rVV10 predicts that a nanosheet of ordered GeS₀.₃₇₅Se₀.₃₇₅Te₀.₂₅ [Cm] (thickness 1 layer) (remark: doubtful) has an electron affinity (EA) of 3.68 eV.
DFT-LDA gives 2H-NbS₂ a DOS near E_F (about ±0.4 eV) of 0.731 states/eV per atom.
r2SCAN meta-GGA predicts that W₂SiN [P2] has a lattice parameter a of 2.773 Å, a b-axis lattice constant of 6.178 Å, a c lattice constant of 2.999 Å, a ρ of 13.25 g/cm³, an average nearest-neighbor distance of 2.268 Å and a mean bond length at the N site for 6-fold coordination of 2.171 Å.
r2SCAN meta-GGA gives the Ga_Zn defect in Sr₃Cu₂Zn₂Sb₄ [P3̄m1] (site fraction 1/6) (remark: doubtful) a total magnetization of the cell of 0.333 μB and a largest atomic spin magnetic moment of 0.046 μB.
r2SCAN meta-GGA gives a sheet of Zr2PS2 [R-3m] (1 layer) (remark: doubtful: it includes the strain energy of another functional's geometry) a formation energy from the elements of -1.68 eV/atom.
PET-OMat-S (machine-learned potential) gives RhCu₂Al₃ [P3̄m1] a G_VRH of 52.42 GPa, an E_VRH of 139.9 GPa, an elastic tensor component C11 of 235.2 GPa, an elastic tensor component C12 of 110.0 GPa, an elastic tensor component C13 of 78.01 GPa and an elastic tensor component C33 of 266.2 GPa.
TASK gives the BaWN₃(010) surface [C2/m] (film 3.9 angstroms in thickness) a VBM depth below vacuum of 2.37 eV.
r2SCAN meta-GGA predicts that the (11-20) surface of InTeS2 [R-3m] (7.5 Å film) has an electron work function of 4.51 eV.